{"formula": "4H-silicon carbide", "case": "Mg dopant on a Si site (Mg_{Si}), minimum-energy configuration at every charge state", "xc": "r2SCAN", "remark": "not checked against measurements", "P_min (q = 0), lowest principal value of the elastic dipole tensor P_ij (P > 0 for expansion) [eV]": 8.6, "P_2 (q = 0), elastic dipole tensor eigenvalue with P_1 ≤ P_2 ≤ P_3 (positive for expansion) [eV]": 8.6, "largest eigenvalue of the defect force-dipole tensor at charge 0 (positive when the defect expands the lattice) [eV]": 14.2}
{"formula": "Re(0001) whose terrace holds 3.8 F atoms per nm²", "case": "etch step *ReF5 + *F → ReF6(g) (the Re is an adatom, and takes F from the terrace), simulation cell with a 1.05 nm² cross-section parallel to the surface", "xc": "RPBE//r²SCAN+rVV10", "remark": "not checked against measurements; a higher saddle may lie on the way; the product is barely a minimum", "barrier for the reverse step, starting from the adsorbed products [eV]": -0.01}
{"formula": "gas-phase dissociative electron attachment e⁻ + InF3(NHMe2) → InF3⁻ + HNMe2", "xc": "B2GP-PLYP-D3(BJ)//ωB97X-D3(BJ)", "remark": "not checked against measurements", "0 K thermochemical threshold energy [eV]": -0.77}
{"formula": "gas-phase ion-pair production with cation rearrangement (e⁻ + GeCl₃(NSi₂H₆) → GeCl₃⁻ + NSi₂H₆⁺ + e⁻)", "xc": "B2GP-PLYP-D3(BJ)//ωB97X-D3(BJ)", "remark": "not checked against measurements", "0 K thermochemical threshold energy [eV]": 5.87}
{"formula": "self-localized holes in the peroxide configuration (q = +2) in an amorphous In-Zn-O network with 2 In to every 1 Zn", "case": "on atoms within a few Å of an O site at the top of the valence band, originally bonded to Zn at 1.90 Å, Zn at 2.06 Å, In at 2.19 Å, In at 2.34 Å, Fermi level at the conduction band minimum, against the perfect film", "xc": "DD-PBE0", "remark": "a learned potential made the glass; not checked against measurements, and a related check on crystals missed; one site in one model", "formation energy in charge state +2 [eV]": 2.61}
{"formula": "OH-covered Si-terminated NbSi₂(101̄2)", "case": "1.53 nm² of surface per periodic cell", "xc": "rev-vdW-DF2", "WF at 0.7 per nm² [eV]": 4.76, "mean Bader charge per adsorbate at 0.7 per nm² [e]": -0.79, "WF at 2.0 per nm² [eV]": 4.42, "mean Bader charge per adsorbate at 2.0 per nm² [e]": -0.80, "WF at 3.9 per nm² [eV]": 4.07, "mean Bader charge per adsorbate at 3.9 per nm² [e]": -0.81}
{"formula": "gaseous SeOBr⁻", "case": "triplet, anion of: bromooxoselenium", "xc": "ωB97X-D3(BJ)", "remark": "a ground state's spin is unsure", "vibrational zero-point energy [eV]": 0.071}
{"formula": "bare C54 TiSi₂(001) surface", "case": "reaction HfCl4 → HfCl4* (between the inhibitors) at a full inhibitor layer of bis(dimethylamino)dimethylsilane (bound by SiMe2(NMe2)2 → SiC4H12N* + C2H6N*; 1.3 per nm²), cell footprint 1.57 nm²", "xc": "rev-vdW-DF2//r²SCAN+rVV10", "remark": "not checked against measurements; the slab has a lower form; the top may be a constrained point on the way into the layer", "TS energy relative to separated reactants [eV]": -0.16, "activation energy E_a referenced to the adsorbed state [eV]": 0.15}
{"formula": "the reaction CH3CH(CH3)NC(CH3)N* → CH3CH(CH3)NCCH3* + N* on Al-terminated θ-CuAl2(001)", "xc": "RPBE//rev-vdW-DF2", "remark": "not checked against measurements", "energy of reaction with all species adsorbed separately [eV]": 0.20}
{"formula": "gas-phase reaction ScBr₃⁻ → ScBr₂ + Br⁻", "xc": "ωB97M-V//ωB97X-D3(BJ)", "remark": "not checked against measurements; unsure, as CCSD(T) disagrees", "ΔE of dissociation at 0 K [eV]": 3.16}
{"formula": "rhodium silicide", "sg": "P2₁3, No. 198", "case": "Si randomly substituted for Rh, 12% of Rh sites, equivalent to 6.2 per 100 total lattice sites, no thermal vibrations, isotropic average", "xc": "PBEsol + Kubo-Greenwood", "remark": "not checked against measurements; may be somewhat high, as the method gives the perfect crystal a resistivity too; the host has few or slow carriers, so it may be off severalfold; the lattice partly rebuilt itself on relaxing; a cell changed shape, which a film might not allow; not fully relaxed", "residual resistivity ρ_0 [μΩ cm]": 280, "residual resistivity per unit defect concentration [μΩ cm per % of sites]": 45}
{"formula": "an O vacancy holding one H in amorphous InGaZnO4 of low density (5.24 g/cm³)", "case": "mean over sites", "xc": "r2SCAN", "remark": "a learned potential made the glass; not checked against measurements; leaves out levels buried in the valence band, so may be too shallow; some of its traps are shallow in r2SCAN, and may ionise in a larger cell", "E_d − E_C (filled KS defect level), q = -1 [eV]": -0.39}
{"formula": "P≡Si3 in place of •C≡Si3 near the {0001} 4H-SiC–SiO₂ interface", "case": "1.0 Å into the 4H-SiC from its (0001̄) carbon-face interface with SiO₂ (interface 2)", "xc": "HISS", "remark": "one site in one model; not checked against measurements", "passivation reaction energy (negative if exothermic) exchanging atoms with black P and graphite (Fermi level at mid-gap of 4H-SiC) [eV]": -1.05}
{"formula": "titanium aluminide", "sg": "P4/mmm, No. 123", "case": "freestanding 0.61 nm (001) film, indices of the four-atom cell, 3 atomic layers, both faces Al-terminated, 300 K, current along [1-10]", "xc": "r2SCAN", "remark": "not checked against measurements", "width-normalised Sharvin conductance G_Sh/W [G₀/nm]": 2.56, "Sharvin conductance per unit area [×10¹⁵ S/m²]": 0.326, "conductance per unit cross section relative to bulk in the ballistic limit": 0.387, "ratio of electrical conductivity to that of the bulk for a common constant relaxation time": 0.330}
{"formula": "H-terminated Si(001)-(2×1) stepped surface whose SB step edges are not rebonded", "case": "reaction SiHCl3(g) + H* → SiHCl2* + HCl(g) (exchange with a surface group; the two bonds swap partners) at a surface Si atom at a step's edge, cell cross-section 4.73 nm² parallel to the surface", "xc": "transition-state theory on RPBE//r²SCAN+rVV10", "remark": "not checked against measurements", "log10 r (r in s⁻¹ per free site), from the gas phase at 1 Torr and 400 °C": -21.1, "log10 r (r in s⁻¹ per free site), from the gas phase at 1 Torr and 600 °C": -15.8, "log10 r (r in s⁻¹ per free site), from the gas phase at 1 Torr and 800 °C": -12.4, "log10 r (r in s⁻¹ per free site), from the gas phase at 1 Torr and 1000 °C": -10.0}
{"formula": "gaseous SnFI", "case": "name: fluoroiodotin", "xc": "ωB97X-D3(BJ)", "harmonic wave number ν̃ of vibration 1 of 3 in order of increasing energy [1/cm]": 134, "harmonic wave number ν̃ of vibration 2 of 3 in order of increasing energy [1/cm]": 223, "harmonic wave number ν̃ of vibration 3 of 3 in order of increasing energy [1/cm]": 593}
{"formula": "gas-phase dissociative electron attachment e⁻ + BCl(NEtMe) → BCl + NEtMe⁻", "xc": "r²SCAN-D4//ωB97X-D3(BJ)", "remark": "not checked against measurements", "0 K thermochemical threshold energy [eV]": 3.33}
{"formula": "gas-phase reaction PH2(tBu) → PH3 + Me2C=CH2", "xc": "PBE0-D3(BJ)", "remark": "not checked against measurements", "ΔH^‡(298 K), single step [kJ mol⁻¹]": 262.6, "single-step entropy of activation, ΔS‡, at 298 K and 1 bar [J/(mol K)]": 15}
{"formula": "amorphous 2:1:1 indium-gallium-zinc oxide", "case": "O atom (neighbours Ga at 2.03 Å (which has 5 O), In at 2.03 Å (4 O), In at 2.14 Å (5 O), In at 2.39 Å (7 O); 2.75 Å from the defect) at an O vacancy (charge +2; the missing O was bonded to 3 In and 1 Zn; nearest metals In at 2.4 Å, Zn at 2.5 Å, In at 2.6 Å, In at 2.6 Å and In at 3.4 Å)", "xc": "r²SCAN with half a core hole", "remark": "such values missed their lab check; a learned potential made the glass", "O K-edge XANES onset shift (same atom, with defect minus without) [eV]": -0.06, "O K-edge XANES centroid shift (same atom, with defect minus without) [eV]": -0.21}
{"formula": "clean Ir(111)", "case": "C atom (bonded to H, 2 C and Co; one of 5 alike) of intact adsorbed CoCp2, adsorbed at a surface density of 0.98 × 10¹⁴ per cm²", "xc": "r²SCAN ΔSCF on r²SCAN+rVV10 geometries", "remark": "not checked against measurements; partly dissociated, with a bond stretched by over 18%", "C 1s binding energy shift relative to C bonded to 4 H in gas-phase CH₄, with the work function of the adsorbate-free surface added [eV]": -1.25, "initial-state C 1s CLS vs C bonded to 4 H in CH₄(g), after adding Φ of the adsorbate-free surface [eV]": 2.78, "C 1s binding-energy shift due to final-state effects, relative to carbon bonded to 4 hydrogen atoms in gaseous CH₄, after adding the work function of the surface without adsorbates [eV]": -4.03}
{"formula": "clean Co(0001)", "case": "reacted MgCp2 (split into C5H5Mg (on Co) and C5H5 (on Co)), adsorbed at a surface density of 1.19 × 10¹⁴ per cm²", "xc": "r²SCAN on r²SCAN+rVV10 geometries", "remark": "other products may be lower", "Φ_(surface+adsorbate) [eV]": 4.24}
{"formula": "Y-doped m-Hf₀.₅Zr₀.₅O₂ (P21/c), 6.25 cat% Y, with 1.56% compensating O vacancies", "case": "+1% biaxial strain relative to the polar phase's (111) plane, lowest-energy orientation for this phase, one Hf₁₅Zr₁₅Y₂O₆₃ SQS cell", "xc": "r2SCAN", "remark": "not checked against measurements; the monoclinic phase is strongly distorted", "mean static dielectric constant at fixed strain": 30.5, "static out-of-plane κ at fixed strain, long axis ≈55° and twofold axis ≈55° from the film normal, normal within its acute angle": 26.4, "tr(ε_∞)/3": 4.61, "lowest principal low-frequency permittivity at constant strain, electronic plus ionic": 19.0, "intermediate principal low-frequency dielectric constant at constant strain, ionic plus electronic": 26.0, "highest principal static relative permittivity at constant strain": 46.4}
{"formula": "atomic O adsorbed on fluorinated wurtzite ZnO(10-10), with 11.9 F per nm²", "case": "adsorbate surface density 0.75 × 10¹⁸ m⁻²", "xc": "ωB97M-V//r²SCAN+rVV10", "remark": "not checked against measurements; the surface is metastable, as it has a lower form; a bond of the surface opens", "energy of adsorption, negative when adsorption is favorable [eV]": -2.00, "adsorption energy using one-half the total energy of free O₂ as the zero [eV]": 0.67}
{"formula": "bare W(110) vs. a-SiO₂ (4.1 OH/nm²)", "case": "initial uptake of methoxo(methyl)bis(methylcyclopentadienyl)hafnium with no inhibitor, precursor partial pressure 10 Pa", "xc": "transition-state theory on optB88-vdW//r²SCAN+rVV10 (no better than guessing on published processes)", "remark": "r2SCAN+rVV10 missed its lab check on sticking probabilities; first steps on ideal surfaces, not a film's selectivity; one patch of a glass that a learned potential made; the reference surface relaxed to a lower form; the slab has a lower form; this approach missed its lab check on selectivity; uptake on W(110) may be too high", "log10 of the ratio of the uptake rate on W(110) to that on SiO₂ at 150 °C": 0.0, "log10 of the ratio of the uptake rate on W(110) to that on SiO₂ at 250 °C": 0.0, "log10 of the ratio of the uptake rate on W(110) to that on SiO₂ at 350 °C": 0.1}
{"formula": "gas-phase dissociative ionization e⁻ + HNiPr2 → NHiPr⁺ (rearranged) + iPr + 2 e⁻", "case": "parent molecule: diisopropylamine", "xc": "ωB97M-V//ωB97X-D3(BJ)", "0 K thermochemical threshold energy [eV]": 8.18}
{"formula": "acid hydrolysis of the Si–N bond in SiH₂(NH₂)-NHSiH₃ (a cluster model of H-rich nitride or polysilazane) by H₃O⁺ in aqueous solution", "case": "extra explicit waters: 3, etchant: 1 M, mechanism: associative", "xc": "PBE0-D3(BJ)/SMD//B3LYP-D4", "remark": "this method missed its lab check; in ωB97M-V/SMD it lies below a neighboring minimum, so is no barrier from that side", "ΔG of TS2 vs. separated reactants (H transfer, 25 °C) [kJ mol⁻¹]": -15.8}
{"formula": "single ruthenium adatom on Ta(110) whose surface layer is a quarter Zn", "xc": "RPBE", "remark": "the same calculation in r2SCAN+rVV10 missed its lab check on metal adatoms; the added element's arrangement is assumed", "E_b of the adatom relative to the free atom (negative = bound) [eV]": -6.115}
{"formula": "NH₂/NH-terminated amorphous Si₃N₄ (4.3 NH₂/nm², 4.3 NH/nm²)", "case": "reaction [C5H7O2]* + Ru(EtCp)2 → EtCp* + [C5H7O2]Ru(EtCp) (Ru(EtCp)2 = bis(ethylcyclopentadienyl)ruthenium) at a full inhibitor layer of acetylacetone (enol) (bound by Hacac + NH2* → C5H7O2* + NH3; 3.4 per nm²), less one molecule per cell,, cell footprint 1.16 nm²", "xc": "HSE06-D3(BJ)//r²SCAN+rVV10", "remark": "not checked against measurements; from a constrained structure, not a true saddle; its edge-sharing tetrahedra may be unusually reactive; one patch of a glass that a learned potential made; the slab has a lower form", "TS energy relative to separated reactants [eV]": 6.14, "activation energy E_a referenced to the adsorbed state [eV]": 6.99}
{"formula": "F⁻ coordination to aqueous [NbF₆(H₂O)]⁻ that releases H₂O and forms [NbF₇]²⁻", "xc": "ωB97M-V/SMD//B3LYP-D4 with 12 explicit outer waters", "remark": "this method missed its lab check; the method's mean absolute error on like measurements is 1.8 log units", "base-10 logarithm of the binding constant K at 25 °C": 2.5, "standard Gibbs free energy change for the reaction at 25 °C [kJ mol⁻¹]": -14.3}
{"formula": "gas-phase reaction In(OMe)3 → InH(OMe)2 + HCHO", "xc": "CCSD(T)//PBE0-D3(BJ)", "remark": "not checked against measurements", "ΔH^‡(298 K), single step [kJ mol⁻¹]": 137.9}
{"formula": "amorphous In-Ga oxide (In:Ga = 3:1)", "case": "H atom (of a hydroxyl; nearest O at 1.021 and 1.50 Å; its O has Ga at 1.92 Å (which has 5 O), In at 2.14 Å (6 O), In at 2.25 Å (6 O)) at interstitial H (charge +1; as a hydroxyl; nearest metals Ga at 2.4 Å, In at 2.5 Å, Ga at 2.5 Å, In at 2.5 Å and In at 2.6 Å)", "xc": "LAK on r²SCAN geometries", "remark": "such values missed their lab check, which had only other elements; a learned potential made the glass; the structure isn't a minimum in HSE06", "C_Q (e²qQ/h) of ²H [MHz]": 0.135, "asymmetry η_Q of the quadrupole coupling tensor": 0.03}
{"formula": "indium antimonide-I", "case": "Zr dopant on an In site (Zr_{In})", "xc": "r²SCAN+rVV10 with HSE06 band edges + a hydrogenic model with r²SCAN's band mass", "remark": "an unsure finite-size correction; spin-orbit coupling matters here, and is left out; less sure for a partly filled d or f shell; this method missed its lab check", "(+/0) thermodynamic transition level above the valence band edge [eV]": 0.36, "(+/0) thermodynamic transition level below the conduction band edge [eV]": 0.00}